{"formula": "MgPt8", "sg": "I4/mmm, tetragonal", "xc": "DFT (r2SCAN)", "bulk modulus B [GPa]": 243}
{"formula": "ScRh4CuAl2", "sg": "P4/mmm, tetragonal", "xc": "DFT (r2SCAN)", "perceptual lightness L*": 78, "a*": -5, "yellowness (b*)": 2, "CIELAB chroma C*": 5}
{"formula": "Sr2Mg3Au4Al", "sg": "P-4m2", "xc": "DFT (r2SCAN)", "D(E_F) with spin-orbit interaction [per eV per atom]": 0.42}
{"formula": "LaPdAlSi2", "sg": "I-4m2", "xc": "DFT (r2SCAN)", "electric field gradient V_zz at La [×10²¹ V/m²]": 2.22, "EFG asymmetry parameter η at the La site": 0.00, "absolute value of eQV_zz/h at the lanthanum nucleus [MHz]": 11.1, "frequency of the uppermost La NQR line [MHz]": 2.37, "electric field gradient V_zz at Pd [×10²¹ V/m²]": -2.61, "EFG asymmetry parameter η at the Pd site": 0.00}